Simulation summary

monoclinic Ga5AlAs6 in Pm, monoclinic, neutral Li_i center, supercell of 24 atoms by r2SCAN → displacement d_max of the most displaced host atom 0.076 Å
tetragonal aluminum phosphate (AlPO4) in I-4, tetragonal, neutral Al_P center, -1.5% biaxial (001) strain, 48-atom supercell, elemental reference states by PBEsol → formation enthalpy 4.96 eV
tetragonal Sc2Ni2In in P4/mbm, tetragonal, (100) face, 3.5 Å thick film by r2SCAN (remark: doubtful: it includes the strain energy of another functional's geometry) → surface energy γ 1.55 J/m2
BiSbTe3, neutral Vac_Te center (next to 1 Bi and 2 Sb) in a sheet, supercell of 20 atoms by PW91 → theoretical widest band gap in the vicinity of the Fermi level 0.404 eV, theoretical energy of the lowest unoccupied state relative to the highest occupied state 0.312 eV
hexagonal FeCo in P-6m2, hexagonal, (11-20) face, 8.5 Å thick film by PBEsol (remark: doubtful) → surface energy γ 3.83 J/m2
tetragonal TiCoNiAl in P4mm, tetragonal, (110) face, 6.2 Å thick film by PBEsol → surface energy γ 1.83 J/m2
orthorhombic CuAl4 in Immm, orthorhombic, (001) face, 7.0 Å thick film by RPBE+D3 → N(E) within ~0.2 eV of EF 0.429 states/eV per atom
monoclinic BaSeS in Cc, monoclinic, (010) face, 4.9 Å thick film by PBE → electron affinity 3.57 eV
LaBiO2I2, ultrathin sheet by PBE+rVV10L → theoretical widest band gap in the vicinity of the Fermi level 1.580 eV, theoretical energy of the lowest unoccupied state relative to the highest occupied state 1.580 eV
rhombohedral CoCuSi4 in R-3m, rhombohedral, (11-20) face, 3.8 Å thick film by PBE → work function 4.39 eV
CdCl2-type cobalt chloride, ultrathin sheet, layer count 2 by LAK → total magnetic moment per atom 1.00 Bohr magnetons per atom
monoclinic HfSnSe4 in P2/m, monoclinic, As_Se center (next to 2 Hf and 1 Sn), 1 in every 16 substituted by PET-OMat-S (machine-learned potential) (remark: doubtful: it includes the strain energy of another functional's geometry) → ΔE_sub 1.68 eV
AgAl3, (100)-oriented film, ~10 Å thick ({111} of the parent cubic lattice) by WC → work function 4.12 eV
VCr2O6 in P42/mnm by PBEsol → volume per atom 9.5 Å3/atom
cubic AgCuNiAl in F-43m, cubic, neutral Vac_Cu center, 32-atom cell, chemical potentials of the pure elements by PBE → formation enthalpy 0.52 eV
titanium nitride (TiN), (110) face, 9.0 Å thick film by MS2 (remark: doubtful: it includes the strain energy of another functional's geometry) → surface energy γ 2.93 J/m2
SnGeSi4 in C2221 by PBE (remark: doubtful: it includes the strain energy of another functional's geometry) → heat of formation 0.09 eV/atom
rock-salt potassium hydride, (001) face, 16.8 Å thick film by HSE06 (remark: doubtful: the cell, or its vacuum, may be too small for this result) → theoretical lowest direct band-gap energy E_dir 4.369 eV
trigonal GeBi2Sb2Te7 in P3m1, trigonal, neutral Te_Bi center (site 2 of 2), supercell of 36 atoms by rVV10 → average displacement of first-nearest-neighbor atoms away from the defect site -0.032 Å, displacement d_max of the most displaced host atom 0.059 Å
tetragonal Pt5Rh3 in I4/mmm, tetragonal by r2SCAN → volume per atom 14.7 Å3/atom
trigonal Ga3P2As in P3m1, trigonal, (11-20) face, 7.8 Å thick film by r2SCAN → theoretical E_gap 1.37 eV
lithium fluoride (LiF), (001) face, 9.8 Å thick film by MS2 (remark: doubtful: it includes the strain energy of another functional's geometry) → surface energy γ 0.33 J/m2; vs observed: LiF (Fm-3m): surface energy = 0.34 J/m² (single crystal)
rhombohedral IGZO (InGaZnO4) in R3m, rhombohedral by HSE06+D3(BJ) → theoretical E_gap 3.00 eV; vs observed: InGaZnO4 (R-3m): band gap = 3.5 eV (single crystal)
tetragonal Hf2ZrTiO8 in P-42m, tetragonal, Ta_Zr center, 1 in every 4 substituted by HSEsol → theoretical widest band gap in the vicinity of the Fermi level 4.046 eV, theoretical energy of the lowest unoccupied state relative to the highest occupied state 0.847 eV, total spin magnetic moment of the cell 1 μB, largest local magnetic moment (spin contribution) 0.360 μB
bcc iron, (001) face, 8.5 Å thick film by MEAM (force field) → surface energy γ 2.51 J/m2; vs observed: Fe (Im-3m): mean surface energy = 2.17 J/m²
trigonal ordered ZnS0.5Se0.5 in P3m1, trigonal, Cl_Se center (site 3 of 3), 11.1% Cl doping by PBE → cell length a 3.967 Å, lattice parameter c 19.57 Å, avg. dopant–NN distance (4 neighbors) 2.640 Å, relative change in mean atomic volume 1.619 %
stishovite (silica) in P4_2/mnm, tetragonal, neutral Vac_Si center, supercell of 48 atoms by mBJ → total spin magnetic moment of the cell 4 μB, largest local magnetic moment (spin contribution) 0.650 μB
monoclinic NbWS2Te2 in Cm, monoclinic by r²SCAN+rVV10 → N(E) within ~0.2 eV of EF 0.601 states/eV per atom
wurtzite CdS in P63mc by PBE → cell length a 4.188 Å, lattice parameter c 6.818 Å; vs observed: a = 4.137, c = 6.716 Å (300 K)
rock-salt aluminum phosphide in Fm-3m, cubic by PBEsol → volume per atom 16.0 Å3/atom
monoclinic ordered CdS0.2Te0.8 in Cm, monoclinic, Bi_Te center (site 1 of 4), 1 in every 12 substituted by PBE (remark: doubtful: the moment doesn't fit the electron count, so bands are partly filled on this k-mesh) → total spin magnetic moment of the cell 0.558 μB, largest local magnetic moment (spin contribution) 0.129 μB
tetragonal RbFe2As2 in I4/mmm, tetragonal, (101) face, 3.6 Å thick film by PBEsol → N(E) within ~0.2 eV of EF 0.653 states/eV per atom, spin polarization near EF -73.80 %, largest local magnetic moment (spin contribution) 2.068 μB